Calculated properties

monoclinic InPd2Au2 in C2/m, on the lattice of Au2Cu2In; PBEsol; bulk resistivity at room temperature: 3.6 μΩ cm